DFT results

ZrAgAl (P-6m2, no. 187), +1.5% uniaxial strain along [0001] by MACE-MPA-0 (machine-learned potential) → E_strain 1.219 meV/atom, longitudinal stress in uniaxial tension (+) or compression (−) 1.373 GPa
ZrRu2Si (Fm-3m), -3% uniaxial strain along [001], other dimensions held by DFT-PBEsol → E_strain 18.74 meV/atom, longitudinal stress in uniaxial tension (+) or compression (−) -14.25 GPa
Ag2HgSnS3Se (Cm, no. 8), -1% uniaxial strain along [010] by r²SCAN+SOC → E_strain 0.337 meV/atom, longitudinal stress in uniaxial tension (+) or compression (−) -0.427 GPa
SrZnOTe (P63mc, no. 186), +1.5% biaxial strain in the (10-10) plane by DFT (r2SCAN) → E_strain 2.882 meV/atom, mean in-plane stress (negative in compression) 1.285 GPa
Zr2VAl3 (R-3m, no. 166), -2.4% uniaxial strain along [0001] by PET-OMat-S (machine-learned potential) → E_strain 5.151 meV/atom, longitudinal stress in uniaxial tension (+) or compression (−) -3.803 GPa
In2AlBN4 (I-4, no. 82), +1% uniaxial strain along [110] by DFT-PBEsol → E_strain 0.812 meV/atom, longitudinal stress in uniaxial tension (+) or compression (−) 2.503 GPa
ordered Ga0.8Al0.2As0.6Sb0.4 (R3m, no. 160), -2.4% biaxial strain in the (10-10) plane by DFT (r2SCAN) → E_strain 12.93 meV/atom, mean in-plane stress (negative in compression) -3.459 GPa
dilithium peroxide (C2/m, no. 12), -3.6% uniaxial strain along [010] by DFT-PBEsol → E_strain 3.610 meV/atom, longitudinal stress in uniaxial tension (+) or compression (−) -3.253 GPa